Simulation summary

compound	space group	system	method	remark	result
lead cobalt zinc oxide Pb2CoZnO4	P4/mmm	-	revTPSS	-	density of states within about 0.2 eV of the Fermi level 0.417 states/eV per atom; spin polarisation near the Fermi level -61.48 %; largest spin moment on one atom 1.709 μB
hafnium titanium niobium nitride Hf2TiNbN4	Pmmm	-2% biaxial strain in the (100) plane	DFT (PBEsol)	-	density of states within about 0.2 eV of the Fermi level 0.367 states/eV per atom; energy relative to the unstrained cell 15.71 meV/atom; mean in-plane stress, positive in tension -11.96 GPa
tungsten carbide (WC)	P63mc	-	DFT (PBE)	-	density of states within about 0.2 eV of the Fermi level 0.413 states/eV per atom
hafnium tungsten titanium silicide HfW2TiSi4	Pm	-	DFT (PBEsol)	-	density of states within about 0.2 eV of the Fermi level 0.345 states/eV per atom
PdPt2	Immm	-	vdW-DF2	-	density of states within about 0.2 eV of the Fermi level 2.201 states/eV per atom; mean Fermi velocity 2.641 10⁵ m/s
TiPt2SeTe5	P3m1	on the lattice of HfPt2SeTe5	PBE+D3(BJ)	-	density of states within about 0.2 eV of the Fermi level 0.429 states/eV per atom; spin polarisation near the Fermi level 53.95 %; largest spin moment on one atom 0.368 μB
Be5Hf intermetallic	P6/mmm	+4.5% shear strain between [1-100] and [0001]	DFT (r2SCAN)	-	density of states within about 0.2 eV of the Fermi level 0.215 states/eV per atom; energy relative to the unstrained cell 11.09 meV/atom; shear stress 7.821 GPa
cerium tritelluride (CeTe3)	-	2D sheet, +2% biaxial strain in its plane	DFT-LDA	doubtful	density of states within about 0.2 eV of the Fermi level 1.596 states/eV per atom; spin polarisation near the Fermi level 78.55 %
CsCl-type CoGa	-	-3% biaxial strain in the (001) plane	LAK	-	density of states within about 0.2 eV of the Fermi level 0.527 states/eV per atom; mean Fermi velocity 2.992 10⁵ m/s; energy relative to the unstrained cell 13.21 meV/atom; mean in-plane stress, positive in tension -5.359 GPa
LiCuB2Si2	P-3m1	at 3 GPa	DFT-LDA	-	density of states within about 0.2 eV of the Fermi level 0.149 states/eV per atom
Ti2Ta2Si3Ge	Pmm2	+2.4% biaxial strain in the (001) plane	DFT (PBE)	-	density of states within about 0.2 eV of the Fermi level 0.525 states/eV per atom
ZnCdAl intermetallic	P4mm	-1% uniaxial strain along [110]	DFT (PBEsol)	-	density of states within about 0.2 eV of the Fermi level 0.277 states/eV per atom; mean Fermi velocity 10.45 10⁵ m/s; energy relative to the unstrained cell 0.710 meV/atom; uniaxial stress, positive in tension -0.971 GPa
sodium lithium manganese telluride NaLiMn2Te4	Pm	-	DFT (PBE)	doubtful: the average over energy may be far from the value at the Fermi level itself, and can even change the other way	density of states within about 0.2 eV of the Fermi level 0.445 states/eV per atom
Al2PBi	R3m	+1.5% biaxial strain in the (11-20) plane, other dimensions held	DFT (PBE)	-	density of states within about 0.2 eV of the Fermi level 0.059 states/eV per atom; energy relative to the unstrained cell 4.675 meV/atom; mean in-plane stress, positive in tension 1.832 GPa
tungsten mononitride (WN)	P63/mmc	-	optB88-vdW	-	density of states within about 0.2 eV of the Fermi level 0.413 states/eV per atom; mean Fermi velocity 7.876 10⁵ m/s; energy relative to the wurtzite structure -100.5 meV/atom
hexagonal BaVSe3	-	-1% biaxial strain in the (0001) plane	DFT (PBE)	-	density of states within about 0.2 eV of the Fermi level 0.724 states/eV per atom; spin polarisation near the Fermi level 64.90 %; largest spin moment on one atom 1.108 μB; energy relative to the unstrained cell 1.201 meV/atom; mean in-plane stress, positive in tension -0.776 GPa
B2 AuLu	-	-	DFT (PBEsol)	-	density of states within about 0.2 eV of the Fermi level 0.465 states/eV per atom; mean Fermi velocity 7.367 10⁵ m/s; shear modulus (Hill average) 40.31 GPa; Young's modulus (Hill average) 107.6 GPa; elastic constant C11 152.8 GPa; elastic constant C12 86.41 GPa
TaVFe2 intermetallic	P4/mmm	-	DFT (PBE)	-	density of states within about 0.2 eV of the Fermi level 0.977 states/eV per atom; mean Fermi velocity 2.712 10⁵ m/s; spin polarisation near the Fermi level -11.74 %; largest spin moment on one atom 0.193 μB
nickel tantalum oxide NiTaO4	Cmmm	-	DFT (PBE)	-	density of states within about 0.2 eV of the Fermi level 0.333 states/eV per atom; spin polarisation near the Fermi level 25.30 %; shear modulus (Hill average) 75.20 GPa; Young's modulus (Hill average) 191.0 GPa; largest spin moment on one atom 0.903 μB; Poisson's ratio (Hill average) 0.270
MnCoPt3Ni3 intermetallic	P-4m2	-	WC	-	density of states within about 0.2 eV of the Fermi level 1.283 states/eV per atom; spin polarisation near the Fermi level -51.96 %; largest spin moment on one atom 3.060 μB
L12 PdAu3	Pm-3m	-3% uniaxial strain along [001]	PBE+SOC	doubtful	density of states within about 0.2 eV of the Fermi level 0.338 states/eV per atom
Pt7Rh intermetallic	P4/mmm	-	DFT (PBEsol)	-	density of states within about 0.2 eV of the Fermi level 1.069 states/eV per atom
strontium hafnium ruthenium oxide Sr2HfRuO6	C2/m	+3% biaxial strain in the (001) plane	MS2	-	density of states within about 0.2 eV of the Fermi level 0.141 states/eV per atom; spin polarisation near the Fermi level -95.52 %; largest spin moment on one atom 1.468 μB
In2S2Se	P-3m1	-	PBE+D3(BJ)	-	density of states within about 0.2 eV of the Fermi level 0.351 states/eV per atom; elastic constant C11 65.98 GPa; elastic constant C12 26.99 GPa; elastic constant C13 14.20 GPa; elastic constant C33 37.58 GPa; elastic constant C44 -2.27 GPa
ZrGa3	Pm-3m	-	DFT-LDA	doubtful	density of states within about 0.2 eV of the Fermi level 0.464 states/eV per atom; mean Fermi velocity 7.237 10⁵ m/s
platinum iridium nickel silicide PtIrNi2Si2	P3m1	-	DFT-LDA	-	density of states within about 0.2 eV of the Fermi level 0.366 states/eV per atom
titanium molybdenum nitride TiMoN2	P-3m1	on the lattice of HfMoN2	WC	doubtful	density of states within about 0.2 eV of the Fermi level 0.295 states/eV per atom
magnesium selenide MgSe2	P63/mmc	-	DFT (PBEsol)	-	density of states within about 0.2 eV of the Fermi level 0.131 states/eV per atom
Fe3HgC	Pm-3m	-	DFT-LDA	-	density of states within about 0.2 eV of the Fermi level 0.764 states/eV per atom; spin polarisation near the Fermi level -68.45 %; largest spin moment on one atom 1.334 μB
Cu3Sn intermetallic	P63/mmc	at 3 GPa	WC	doubtful: the k-mesh, or the interpolation on it, may be too coarse	density of states within about 0.2 eV of the Fermi level 0.294 states/eV per atom
MoSiC2	P63mc	+1% biaxial strain in the (0001) plane	PW91	doubtful: the average over energy may be far from the value at the Fermi level itself, and can even change the other way	density of states within about 0.2 eV of the Fermi level 0.347 states/eV per atom
sodium lithium niobium selenide NaLiNbSe2	P3m1	-	vdW-DF-cx	-	density of states within about 0.2 eV of the Fermi level 0.450 states/eV per atom